Computed values

Q: What does r2SCAN+rVV10 give for a surface Ta atom (bonded to H and 5 N; 0.7 Å below the adsorbate-free surface's top heavy atom; one of 2 alike) beside intact adsorbed SiH2(NEt2)2 on bare, distorted (100) surface of cubic TaN (at a coverage of 0.65/nm²) (remark: the thin slab distorts; the surface is metastable, as it has a lower form)?
A: The Ta–H bond length is 2.03 Å, the shortest Ta–N bond length is 2.18 Å and the longest Ta–N bond is 2.38 Å.

Task: estimate the r2SCAN+rVV10 result for a surface Ta atom (bonded to H and 10 Ta, and to C and Si of the adsorbate; 0.1 Å above the adsorbate-free surface's top heavy atom) beside reacted SiMe2(NMe2)2 (split into C4H12NSi (on Ta), C2H5N (on Ta) and H (on Ta)) on adsorbate-free Ta (110) facet (at a coverage of 0.81/nm²) (remark: other products may be lower).
Answer: Ta–H bond length 2.31 Å, d_min(Ta–Ta) 2.82 Å, Ta-Ta bond length (max) 3.33 Å, tantalum–carbon bond distance to the adsorbate 2.78 Å and tantalum–silicon bond distance to the adsorbate 2.80 Å